Computed values

MGGAC predicts that Se on the Sb site (SeSb) (site 3 of 4) in rhombohedral Al4CdSSb4 (R3m) (1 in every 16 substituted) (remark: doubtful: the moment doesn't fit the electron count, so bands are partly filled on this k-mesh) has a net spin magnetic moment per cell of 0.668 μ_B and a largest atomic spin magnetic moment of 0.026 μ_B.
hybrid DFT (HSE06) gives the (110) facet of tetragonal ordered Sr0.8Ca0.2O (I4/m) (5.6-Å-thick slab) an average nearest-neighbor distance of 2.360 angstrom, a vertical distance between the film's topmost and bottommost nuclei of 4.266 angstrom and a shortest interatomic contact of 2.337 angstrom.
HSE06+D3 predicts that a 2D sheet of hexagonal Se2Zr (P63mc) (4-layer stack) has a conduction-band effective mass of 0.38 m0.
HSE12s gives the (100) facet of orthorhombic Pb4Se2SnTe3 (Imm2) (8.9-Å-thick slab) (remark: doubtful: it includes the strain energy of another functional's geometry) an E_surf of 0.21 J/m^2.
DSH predicts that Bi on the Mo site (BiMo) in MoO3-II (P21/m) (with 25% bismuth) has a calculated maximum gap around the Fermi energy of 3.493 eV, a calculated E_LUMO − E_HOMO of 3.493 eV and a net spin magnetic moment per cell of 1 μ_B. When undoped MoO3 (α, orthorhombic) is measured, the band gap is 3.0 eV (bulk, approximate value).
TASK gives the (11-20) facet of hexagonal CaHg2 (P6/mmm) (7.3-Å-thick slab) an E_vac − EF of 3.16 eV.
DFT-PBEsol predicts that orthorhombic CdSSeSn (Pmmn) has a V/N of 23.1 Å³/atom.
r2SCAN+rVV10 predicts that Sc on the Te site (ScTe) in monoclinic O2Te (C2/c) (1 in every 8 substituted) has a lattice parameter a of 6.879 angstrom, a cell length b of 4.975 angstrom, a unit cell dimension c of 5.337 angstrom, a mean distance between the dopant and its 4 nearest neighbours of 2.085 angstrom and a volumetric strain based on volume per atom of -3.468 %.
DFT (LDA) gives Ge on the As site (GeAs) in trigonal AsIn6P4Sb (P3m1) (1 in every 4 substituted) (remark: doubtful: the moment doesn't fit the electron count, so bands are partly filled on this k-mesh) a net spin magnetic moment per cell of 0.552 μ_B and a largest atomic spin magnetic moment of 0.089 μ_B.
SevenNet-0 (machine-learned potential) predicts that the (110) facet of cubic AlCoIrMn (F-43m) (6.2-Å-thick slab) has an E_surf of 2.02 J/m^2.
r2SCAN+D4 gives Cl on the S site (ClS) (site 2 of 2) in trigonal GaIn5S2Se4 (P3m1) (1 in every 6 substituted) a calculated maximum gap around the Fermi energy of 0.817 eV and a calculated E_LUMO − E_HOMO of 0.000 eV.
MACE-MPA-0 (machine-learned potential) gives the (010) facet of orthorhombic GeNi (6.9-Å-thick slab) an E_surf of 1.34 J/m^2.
DFT (LDA) gives ZrSn3S7Se (Pm) a bulk modulus K of 39 GPa.
hybrid DFT (HSE06) predicts that the (100) facet of tetragonal NaORb (P4/nmm) (8.1-Å-thick slab) has a calculated E_gap of 1.59 eV.
DFT-PBEsol gives the (11-20) surface of Mg2Zn3S2Te3 (R3m) (8.4 Å film) a calculated E_gap of 2.08 eV.
r2SCAN+D3(BJ) predicts that C on the Se site (CSe) in 2H-Se2W (1 in every 16 substituted) has a lattice parameter a of 3.289 angstrom, a unit cell dimension c of 13.03 angstrom, a mean distance between the dopant and its 3 nearest neighbours of 2.021 angstrom and a volumetric strain based on volume per atom of -0.826 %.
DFT-PBEsol gives Ca on the Sr site (CaSr) in CrB-type GeSr (1 in every 16 substituted) a substitutional energy of 0.00 eV.
DFT-PBEsol predicts that Ru3Co2Rh3 (Pmm2) has a total magnetic moment per atom of 0.25 μ_B/atom.
M11-L gives trigonal GeNiTi (P31m) a DOS near EF (about ±0.4 eV) of 0.659 states/eV per atom.
N12-SX gives the (100) surface of PoGa2Se4 (I4/m) (7.5 Å film) an ionisation energy of 6.02 eV.
TPSSh predicts that Br on the I site (BrI) in tetragonal IN3Rb2 (P4/mbm) (1 in every 8 substituted) has a calculated maximum gap around the Fermi energy of 4.881 eV and a calculated E_LUMO − E_HOMO of 4.881 eV.
PBEsol+DMFT predicts that the (110) facet of tetragonal NiRhVZn (P4mm) (3.8-Å-thick slab) has a largest screened d-shell local moment in the paramagnetic phase of 0.732 μ_B, a maximum short-time (τ = 0) d-shell moment of 2.028 μ_B and a quasiparticle mass renormalization of 1.550.
DFT (r2SCAN) predicts that the (100) facet of orthorhombic Cd2S3Zn (Pmn21) (8.0-Å-thick slab) has an E_surf of 0.45 J/m^2.
mBEEF gives the (110) surface of V3Ru (Fm-3m) (6.3 Å film) an E_vac − EF of 4.75 eV.